LiMgPt$_{4}$ in P$\bar{6}$, #174, +3.6% (0001) biaxial strain | LAK | electronic density of states near the Fermi level (within about 0.2 eV): 0.486 states/eV per atom
IrPt$_{3}$Si$_{4}$ in Pm, #6 | r2SCAN | electronic density of states near the Fermi level (within about 0.2 eV): 0.226 states/eV per atom
Ga$_{4}$N$_{3}$Sb in P3m1, #156 | LDA | electronic density of states near the Fermi level (within about 0.2 eV): 0.135 states/eV per atom
TaTiSi2 in Cmmm | RPBE | electronic density of states near the Fermi level (within about 0.2 eV): 0.548 states/eV per atom
cubic SrCaFeNbO₆ in F4̄3m, under 5 GPa pressure | PBE (remark: doubtful) | electronic density of states near the Fermi level (within about 0.2 eV): 0.383 states/eV per atom | DOS spin polarization near E$_{F}$: -100 % | maximum local spin moment: 0.919 Bohr magnetons
PtPdGe in I-4m2, on the lattice of PtNiGe | PBEsol | electronic density of states near the Fermi level (within about 0.2 eV): 0.237 states/eV per atom | ⟨v$_{F}$⟩: 11.21 10⁵ m/s | Drude ħω_p (rms average over x, y and z): 7.407 eV | unscreened plasma energy in the basal plane: 6.015 eV | intraband plasma frequency ω$_{p}$ (E ∥ c): 9.605 eV | mean ρ$_{0}$ × λ over crystal directions: 10.51 10⁻¹⁶ Ω m²
RuCoPtSi$_{6}$ in Imm2, #44 | PBE | electronic density of states near the Fermi level (within about 0.2 eV): 0.215 states/eV per atom
TiNb$_{2}$N$_{3}$ in I4/mmm, #139 | PBEsol | electronic density of states near the Fermi level (within about 0.2 eV): 0.463 states/eV per atom
Li$_{2}$I$_{3}$ in R$\bar{3}$c, #167, same cell size and shape as Ag$_{2}$I$_{3}$ | PBE | electronic density of states near the Fermi level (within about 0.2 eV): 1.151 states/eV per atom
MnCuCoNi5 in Pmmm | PBEsol | electronic density of states near the Fermi level (within about 0.2 eV): 1.086 states/eV per atom | DOS spin polarization near E$_{F}$: -17.18 % | maximum local spin moment: 2.899 Bohr magnetons
Ta2Cu in P4/mmm | r2SCAN | electronic density of states near the Fermi level (within about 0.2 eV): 0.603 states/eV per atom | ⟨v$_{F}$⟩: 4.620 10⁵ m/s
HfTa$_{2}$Si$_{6}$ in C222, #21 | PW91 | electronic density of states near the Fermi level (within about 0.2 eV): 0.214 states/eV per atom